Relaxed structures from a DFT study of an extra F atom in amorphous WSi2

They can include metastable forms, forms that only their symmetry keeps from distorting, and reference structures, such as a clean host or a free molecule. Many lattices were held, and may come from another functional. Learned potentials proposed many of the starting structures, and made any amorphous part.

A cell of the glass with one added F atom (1 F, 72 Si and 36 W atoms), relaxed in r2SCAN:
109
Lattice="11.6974 -0.0745 -0.1425 -0.0746 11.8536 -0.1595 -0.1432 -0.1586 11.5846" pbc="T T T"
W 10.624 3.047 -0.082
Si 1.556 11.442 -0.112
W 3.926 10.612 -0.01
W 4.384 4.227 0.079
W 1.524 5.325 0.205
Si 6.413 5.634 0.236
Si 6.645 3.032 0.306
W 11.527 7.898 0.279
Si 10.494 10.226 0.479
W 5.543 7.926 0.71
Si 9.194 1.046 0.788
W 2.972 1.567 1.005
W 8.6 6.607 1.116
Si 10.832 5.326 1.266
W 2.535 8.175 1.255
Si 7.674 9.014 1.259
Si 1.057 3.023 1.366
Si 8.622 3.943 1.63
Si 5.105 0.446 1.689
W 0.018 0.559 1.653
Si 3.753 6.09 1.727
Si 4.856 2.791 2.108
Si 9.963 8.431 2.203
Si 4.537 9.42 2.317
Si 0.596 9.787 2.29
W 7.237 1.701 2.368
Si 10.454 2.49 2.395
W 8.743 10.945 2.362
W 2.701 11.175 2.389
Si 1.195 6.355 2.46
W 2.779 4.07 2.78
Si 6.496 7.422 2.899
Si 1.679 1.496 3.335
Si 6.458 11.126 3.37
F 5.919 4.796 3.622
Si 8.352 5.99 3.629
Si 10.816 11.72 3.599
W 10.815 6.216 3.722
Si 2.75 8.303 3.732
Si 6.723 3.403 3.969
W 9.161 3.618 4.203
Si 0.692 4.391 4.233
Si 8.207 9.334 4.237
Si 8.529 0.912 4.425
W 10.696 9.305 4.375
Si 2.897 5.769 4.644
Si 1.567 10.374 4.559
Si 4.051 2.985 4.702
W 4.47 10.02 4.742
Si 3.43 0.538 4.79
W 5.863 1.29 4.89
Si 10.973 2.096 5.212
Si 0.858 7.697 5.166
W 6.843 7.522 5.317
Si 4.402 7.469 5.389
Si 9.396 7.496 5.498
W 1.77 2.525 5.675
Si 7.724 5.145 5.968
Si 10.277 5.172 5.998
Si 9.403 10.839 5.979
Si 7.81 2.721 6.079
Si 6.68 9.945 6.105
W 0.028 11.763 6.062
W 1.162 5.578 6.473
Si 5.082 11.639 6.691
Si 11.178 9.259 6.811
W 2.539 11.344 6.813
Si 3.271 4.278 6.894
Si 5.499 5.562 6.905
W 7.727 0.477 6.992
Si 5.549 2.312 7.092
Si 3.638 9.128 7.07
Si 10.129 1.369 7.395
Si -0.01 3.598 7.416
Si 3.353 6.745 7.586
Si 3.378 1.777 7.711
W 8.606 6.539 7.77
Si 6.429 8.101 7.837
Si 0.983 1.486 7.927
Si 11.099 6.646 7.929
W 1.388 8.27 8.146
W 7.054 3.876 8.174
Si 9.537 4.203 8.257
W 10.07 10.891 8.422
Si 8.676 8.879 8.615
W 6.734 10.592 8.619
Si 0.861 10.809 8.551
Si 4.205 10.94 8.938
Si 4.506 3.901 9.094
Si 6.564 1.376 9.184
W 4.412 8.475 9.34
W 5.479 6.105 9.45
W 8.983 1.06 9.702
Si 11.343 9.058 9.716
W 2.44 0.718 9.755
Si 0.245 3.89 9.761
Si 0.816 6.691 9.965
Si 7.827 5.75 10.069
Si 11.552 0.904 10.297
W 10.272 5.484 10.317
Si 8.345 3.445 10.394
Si 2.095 8.929 10.512
Si 8.581 10.515 10.509
Si 2.292 3.009 10.628
Si 9.184 7.839 10.707
Si 4.622 1.453 10.813
Si 3.353 6.547 10.898
Si 6.064 9.683 10.88
W 6.792 0.237 11.431
